Simulation summary

Q: What does r2SCAN give for the Zr-Pd-Zn compound Zr₄PdZn (I422, No. 97)?
A: The wavelength of the dip in reflectivity is 460 nm and the reflectance at the dip is 52 %.

Q: What does r²SCAN+rVV10 give for K₄CaCl₆ (potassium calcium chloride) (R3̄c, No. 167)?
A: The mean atomic volume is 28.8 Å³/atom.

Task: estimate the r2SCAN result for Y2Co12Si7 (P-6).
Answer: shear modulus of elasticity 86.8 GPa, E-modulus 224 GPa, lateral contraction ratio ν 0.29, ρ 6.94 g/cm3, bulk modulus 178 GPa and A^U 0.29

Task: estimate the r2SCAN result for K₂MgV₂O₇ (potassium magnesium vanadium oxide) (P4₂/mnm, No. 136).
Answer: formation energy -2.64 eV/atom